PBEsol gives monoclinic strontium gallate (SrGa2O4) in No. 4 (in the SrAl2O4 lattice) a calculated E_g of 3.16 eV. In experiments on unstrained SrGa2O4 (phase not stated), the optical gap is 4.7 eV (optical absorption).
LDA predicts that hexagonal Mg7Sb in No. 187 has a calculated E_g of 0.00 eV.
HSE06+D3(BJ) predicts that tetragonal Bi3S3O2 in No. 139 (ε_biax = +2.4% in the (001) plane, all other strains zero) has a calculated E_g of 0.85 eV.
DD-PBE0 gives monoclinic Sr2PbS4 in No. 11 a calculated E_g of 2.38 eV.
QSGW predicts that trigonal ZrSiC2 in No. 156 has a calculated E_g of 1.29 eV.
evGW0@r2SCAN predicts that orthorhombic ZrTiGe2O8 in No. 71 has a calculated E_g of 3.51 eV.
mBJ predicts that tetragonal Be4CdS5 in No. 119 has a calculated E_g of 3.97 eV.
OFR2 gives BaPtGaSn2 in Fmm2 a calculated E_g of 0.00 eV.